Simulation summary

We ran rev-vdW-DF2 on a Na monomer on bare RuAl(110) and found that its nearest-neighbor Ru distance at the lowest-energy site is 3.00 Å, its adatom height at the lowest-energy site, relative to the outermost atom of the clean surface is 2.56 Å, its Bader charge q in the most favorable site is 0.76 e and its magnitude of the Hirshfeld atomic spin population N↑ − N↓ of the adatom at the minimum-energy site is 0.00 μ_B.